{"formula": "NbVGeC", "sg": "#164", "xc": "r2SCAN", "modulus of rigidity [GPa]": 101, "Young's modulus E [GPa]": 258, "Poisson coefficient": 0.28, "D_calc [g/cm³]": 7.25, "bulk modulus [GPa]": 194, "universal elastic anisotropy (AU)": 0.79}
{"formula": "langasite-type La3Ga5GeO14", "xc": "r2SCAN", "modulus of rigidity [GPa]": 50.6, "Young's modulus E [GPa]": 136, "Poisson coefficient": 0.35, "D_calc [g/cm³]": 5.93, "bulk modulus [GPa]": 146, "universal elastic anisotropy (AU)": 0.61}
{"formula": "Sc3NiZn2 intermetallic", "sg": "#123", "xc": "r2SCAN", "modulus of rigidity [GPa]": 47.2, "Young's modulus E [GPa]": 121, "Poisson coefficient": 0.28, "D_calc [g/cm³]": 5.14, "bulk modulus [GPa]": 91.5, "universal elastic anisotropy (AU)": 0.66}
{"formula": "Ta2VFe5B2", "sg": "P4/mbm", "xc": "r2SCAN", "modulus of rigidity [GPa]": 158, "Young's modulus E [GPa]": 382, "Poisson coefficient": 0.21, "D_calc [g/cm³]": 10.9, "bulk modulus [GPa]": 214, "universal elastic anisotropy (AU)": 0.32}
{"formula": "KHg(SCN)3", "sg": "#11", "xc": "r2SCAN", "modulus of rigidity [GPa]": 5.2, "Young's modulus E [GPa]": 13.8, "Poisson coefficient": 0.32, "D_calc [g/cm³]": 2.98, "bulk modulus [GPa]": 12.4, "universal elastic anisotropy (AU)": 1.7, "experimental value": "KHg(SCN)3 (monoclinic): density = 3 g/cm³"}
{"formula": "copper scandium sulfide (CuScS2)", "sg": "#12", "xc": "r2SCAN", "modulus of rigidity [GPa]": 41.5, "Young's modulus E [GPa]": 105, "Poisson coefficient": 0.27, "D_calc [g/cm³]": 3.95, "bulk modulus [GPa]": 75.1, "universal elastic anisotropy (AU)": 0.46}
{"formula": "Zr2Cr2Si2C", "sg": "#12", "xc": "r2SCAN", "modulus of rigidity [GPa]": 94.1, "Young's modulus E [GPa]": 235, "Poisson coefficient": 0.25, "D_calc [g/cm³]": 5.83, "bulk modulus [GPa]": 156, "universal elastic anisotropy (AU)": 0.40}
{"formula": "Ti4SiN3", "sg": "#194", "xc": "r2SCAN", "modulus of rigidity [GPa]": 149, "Young's modulus E [GPa]": 368, "Poisson coefficient": 0.24, "D_calc [g/cm³]": 4.99, "bulk modulus [GPa]": 232, "universal elastic anisotropy (AU)": 0.10}
{"formula": "LaY5In6 intermetallic", "sg": "#71", "xc": "r2SCAN", "modulus of rigidity [GPa]": 21.6, "Young's modulus E [GPa]": 57.7, "Poisson coefficient": 0.34, "D_calc [g/cm³]": 6.47, "bulk modulus [GPa]": 59.2, "universal elastic anisotropy (AU)": 7.0}
{"formula": "BaSr3Mn4O12", "sg": "P-6m2", "xc": "r²SCAN+U", "modulus of rigidity [GPa]": 79.1, "Young's modulus E [GPa]": 199, "Poisson coefficient": 0.26, "D_calc [g/cm³]": 5.64, "bulk modulus [GPa]": 136, "universal elastic anisotropy (AU)": 0.29}
{"formula": "Sc6PS5", "sg": "C2/m", "xc": "r2SCAN", "modulus of rigidity [GPa]": 61.5, "Young's modulus E [GPa]": 153, "Poisson coefficient": 0.25, "D_calc [g/cm³]": 3.56, "bulk modulus [GPa]": 101, "universal elastic anisotropy (AU)": 0.83}
{"formula": "Y8CoGa2", "sg": "C2/m", "xc": "r2SCAN", "modulus of rigidity [GPa]": 23.3, "Young's modulus E [GPa]": 60.6, "Poisson coefficient": 0.30, "D_calc [g/cm³]": 5.14, "bulk modulus [GPa]": 50.6, "universal elastic anisotropy (AU)": 1.7}
{"formula": "Zr2Cu", "sg": "I4/mmm", "xc": "r2SCAN", "modulus of rigidity [GPa]": 48.2, "Young's modulus E [GPa]": 127, "Poisson coefficient": 0.32, "D_calc [g/cm³]": 7.05, "bulk modulus [GPa]": 114, "universal elastic anisotropy (AU)": 0.56}
{"formula": "AuO", "sg": "P21/c", "xc": "r2SCAN", "modulus of rigidity [GPa]": 28.2, "Young's modulus E [GPa]": 76.5, "Poisson coefficient": 0.36, "D_calc [g/cm³]": 12, "bulk modulus [GPa]": 78.2, "universal elastic anisotropy (AU)": 2.8}
{"formula": "Y4BiAsTe2", "sg": "#10", "xc": "r²SCAN+rVV10", "modulus of rigidity [GPa]": 40.8, "Young's modulus E [GPa]": 102, "Poisson coefficient": 0.25, "D_calc [g/cm³]": 6.54, "bulk modulus [GPa]": 68.0, "universal elastic anisotropy (AU)": 1.2}
{"formula": "YAlCO", "sg": "#186", "xc": "r2SCAN", "modulus of rigidity [GPa]": 108, "Young's modulus E [GPa]": 265, "Poisson coefficient": 0.23, "D_calc [g/cm³]": 4.46, "bulk modulus [GPa]": 163, "universal elastic anisotropy (AU)": 0.04}
{"formula": "copper gallium oxide (Cu6GaO8)", "sg": "#225", "xc": "r2SCAN", "modulus of rigidity [GPa]": 27.1, "Young's modulus E [GPa]": 76.8, "Poisson coefficient": 0.42, "D_calc [g/cm³]": 5.26, "bulk modulus [GPa]": 156, "universal elastic anisotropy (AU)": 1.1}
{"formula": "Co2Ni8Rh intermetallic", "sg": "#12", "xc": "r2SCAN", "modulus of rigidity [GPa]": 103, "Young's modulus E [GPa]": 269, "Poisson coefficient": 0.30, "D_calc [g/cm³]": 9.55, "bulk modulus [GPa]": 224, "universal elastic anisotropy (AU)": 1.2}
{"formula": "SrAg8Al4 intermetallic", "sg": "#139", "xc": "r2SCAN", "modulus of rigidity [GPa]": 31.3, "Young's modulus E [GPa]": 84.1, "Poisson coefficient": 0.34, "D_calc [g/cm³]": 7.44, "bulk modulus [GPa]": 88.3, "universal elastic anisotropy (AU)": 0.98}
{"formula": "lithium tungsten oxide (Li2W2O7)", "sg": "#2", "xc": "r2SCAN", "modulus of rigidity [GPa]": 29.8, "Young's modulus E [GPa]": 77.3, "Poisson coefficient": 0.30, "D_calc [g/cm³]": 6.03, "bulk modulus [GPa]": 61.8, "universal elastic anisotropy (AU)": 1.5}
{"formula": "Mg6RuO8", "sg": "Fm-3m", "xc": "r2SCAN", "modulus of rigidity [GPa]": 100, "Young's modulus E [GPa]": 244, "Poisson coefficient": 0.22, "D_calc [g/cm³]": 4.13, "bulk modulus [GPa]": 145, "universal elastic anisotropy (AU)": 0.04}
{"formula": "Fe3Sb(PO4)4", "sg": "#6", "xc": "r²SCAN+U", "modulus of rigidity [GPa]": 39.7, "Young's modulus E [GPa]": 92.6, "Poisson coefficient": 0.17, "D_calc [g/cm³]": 3.84, "bulk modulus [GPa]": 46.1, "universal elastic anisotropy (AU)": 0.21}
{"formula": "yttrium copper tin silicide (Y3Cu4Sn2Si2)", "sg": "#71", "xc": "r2SCAN", "modulus of rigidity [GPa]": 67.4, "Young's modulus E [GPa]": 165, "Poisson coefficient": 0.23, "D_calc [g/cm³]": 6.60, "bulk modulus [GPa]": 101, "universal elastic anisotropy (AU)": 0.08}
{"formula": "cesium chromium fluoride (Cs3CrF7)", "sg": "#55", "xc": "r²SCAN+U", "modulus of rigidity [GPa]": 9.3, "Young's modulus E [GPa]": 24.8, "Poisson coefficient": 0.34, "D_calc [g/cm³]": 4.44, "bulk modulus [GPa]": 25.9, "universal elastic anisotropy (AU)": 1.9}